monoclinic CoMn<sub>2</sub>Br<sub>6</sub> in C2/m, no. 12 by r²SCAN+U+rVV10 -> mean Co Bader volume 11.7 Å³, mean Mn Bader volume 12.1 Å³, mean Br Bader volume 33.3 Å³
trigonal MoAlSi in P3<sub>2</sub>12, no. 153 by r²SCAN -> mean Mo Bader volume 18.9 Å³, mean Al Bader volume 6.5 Å³, mean Si Bader volume 17.1 Å³
monoclinic Nb<sub>5</sub>Se<sub>8</sub> in C2/m, no. 12 by r²SCAN -> mean Nb Bader volume 14.3 Å³, mean Se Bader volume 26.2 Å³
orthorhombic Sr(BF<sub>4</sub>)Br in Pmn2<sub>1</sub>, no. 31 by r²SCAN -> mean Sr Bader volume 17.8 Å³, mean B Bader volume 1.0 Å³, mean Br Bader volume 32.7 Å³, mean F Bader volume 14.2 Å³
TiRh3Ga2 in P4/mmm by r²SCAN -> mean Ti Bader volume 9.6 Å³, mean Rh Bader volume 17.4 Å³, mean Ga Bader volume 10.9 Å³
Mg2Pd2Si3 in C2/m by r²SCAN -> mean Mg Bader volume 6.1 Å³, mean Pd Bader volume 22.6 Å³, mean Si Bader volume 17.9 Å³
hexagonal Mg<sub>3</sub>RhAl<sub>3</sub>Ge<sub>2</sub> in P-62m, no. 189 by r²SCAN -> mean Mg Bader volume 6.2 Å³, mean Rh Bader volume 36.7 Å³, mean Al Bader volume 10.0 Å³, mean Ge Bader volume 35.2 Å³
triclinic Mg<sub>2</sub>(SO<sub>3</sub>)(SO<sub>4</sub>) in P-1, no. 2 by r²SCAN -> mean Mg Bader volume 5.1 Å³, mean S Bader volume 7.7 Å³, mean O Bader volume 16.4 Å³
rhombohedral LiCdTeI in R3m, no. 160 by r²SCAN+rVV10 -> mean Li Bader volume 4.2 Å³, mean Cd Bader volume 24.6 Å³, mean Te Bader volume 48.9 Å³, mean I Bader volume 57.3 Å³
orthorhombic Ba<sub>2</sub>Sr<sub>2</sub>Fe<sub>4</sub>O<sub>11</sub> in Cmmm, no. 65 by r²SCAN+U -> mean Ba Bader volume 20.6 Å³, mean Sr Bader volume 15.5 Å³, mean Fe Bader volume 8.0 Å³, mean O Bader volume 12.6 Å³
hexagonal Zr<sub>6</sub>RuSn<sub>2</sub> in P-62m, no. 189 by r²SCAN -> mean Zr Bader volume 18.2 Å³, mean Ru Bader volume 26.9 Å³, mean Sn Bader volume 30.5 Å³
RbYP4O12 in P21/c by r²SCAN -> mean Rb Bader volume 26.9 Å³, mean Y Bader volume 12.1 Å³, mean P Bader volume 2.9 Å³, mean O Bader volume 15.6 Å³